thortveitite-type Y2Si2O7
functional: r²SCAN+D3(BJ)
calculated direct gap Eg,dir: 5.481 eV

Mg3SSe2 (space group Immm), +2% biaxial strain in the (001) plane
functional: r2SCAN meta-GGA
unit cell dimension a: 3.873 angstrom
cell length b: 5.488 angstrom
unit-cell parameter c: 11.30 angstrom
density: 3.637 g cm⁻³
average distance from each atom to its closest neighbor: 2.671 angstrom
shortest Se nearest-neighbour distance: 2.705 angstrom

ordered Mg0.5Hg0.5Te (space group No. 31)
functional: HISS
conduction-band effective mass: 0.11 m_0

Ga3AlPSb3 (space group Pmm2)
functional: PET-OMAD-S (machine-learned potential)
shear modulus (VRH average): 28.87 GPa
Young's modulus (Voigt–Reuss–Hill average): 73.69 GPa
Poisson's ratio (Hill): 0.276
Vickers hardness (empirical model): 4.360 GPa
aggregate compressional wave velocity VP: 4.323 km s⁻¹
shear sound speed (polycrystalline): 2.404 km s⁻¹

AgAlB4 (space group No. 71)
functional: r²SCAN+D3(BJ)
remark: doubtful: it includes the strain energy of another functional's geometry
formation energy per atom: 0.32 eV/atom

ordered InAs0.8Sb0.2 (space group No. 44)
functional: GGA-PBEsol
lowest q = 0 optical phonon frequency ν_opt (minus sign if imaginary): 37.34 cm^-1
average κL at room temperature: 11.06 W m-1 K-1
isotropic average of the lattice thermal conductivity tensor at room temperature in the absence of isotopic disorder: 11.08 W m-1 K-1

LaAuZnGa2 (space group No. 119)
functional: GGA-PBEsol
elastic constant C33: 143.9 GPa
elastic constant C44: 45.89 GPa
Drude plasma energy ħω_p averaged over directions: 5.395 eV
Drude plasma frequency for light polarized in the basal plane: 5.119 eV
ωp ∥ c: 5.907 eV
orientationally averaged ρλ figure of merit: 13.87 10⁻¹⁶ Ω m²

Ca2SiTe4 (space group No. 121)
functional: r2SCAN meta-GGA
conduction-band effective mass: 0.64 m_0

BaPtZn2Ge (space group No. 107)
functional: PET-OMat-S (machine-learned potential)
lowest q = 0 optical phonon frequency ν_opt (minus sign if imaginary): 70.51 cm^-1

Cu2HgSnS4 (space group I-42m), -2.4% uniaxial strain along [100]
functional: optPBE-vdW
remark: without LO-TO splitting
highest phonon wavenumber at q = 0 (without LO–TO splitting): 316 cm^-1

Ag3TiAl4 (space group P4/mmm)
functional: LDA (VWN)
DOS near EF (about ±0.2 eV): 0.445 states/eV per atom

SrAl2Te4 (space group No. 97), -1.5% isotropic strain within the (001) plane
functional: GGA-PBEsol
calculated band-gap energy: 1.35 eV